{"compound": "Co(CO)3(NO) adsorbed on the Si-terminated CoSi2(111) surface precovered with 16.1 Si atoms/nm²", "system": "cell cross-section 1.12 nm^2", "method": "rev-vdW-DF2", "shortest bond from adsorbate Co to surface Si [Å]": 2.32, "shortest bond from adsorbate N to surface Si [Å]": 1.78, "shortest bond from adsorbate O to surface Si [Å]": 1.72, "longest Co-C bond length within the adsorbate [Å]": 1.80, "longest C-O bond length within the adsorbate [Å]": 1.16, "Co-N bond length within the adsorbate [Å]": 1.95}
{"compound": "Co(cyclo[CCHCHCHCH]) adsorbed on Co/Si-terminated CoSi(100)", "method": "rev-vdW-DF2", "shortest bond from adsorbate Co to surface Si [Å]": 2.21, "shortest bond from adsorbate Co to surface Co [Å]": 2.60, "shortest bond from adsorbate C to surface Co [Å]": 1.92, "longest Co-C bond length within the adsorbate [Å]": 2.10, "longest C-C bond length within the adsorbate [Å]": 1.46}